formula & case & functional & remark & isotropic ⁷⁵As hyperfine coupling a [MHz] & axial ⁷⁵As hyperfine coupling b (A∥ = a + 2b) [MHz] \\
\hline
ZB gallium arsenide & Au-on-Ga substitution, charge +1, spin 3/2, about C3v symmetry, nucleus: As with 3 Ga at 2.45 to 2.46 Å and 1 Au at 2.52 Å, 2.52 Å from the atom with the most spin, mean of 3 alike & DFT-HSE06 & the ground state is unsure; the isotropic part lacks core polarization; in a test radical the isotropic part was over 25% off the all-electron value & 19.0 & 28.1 \\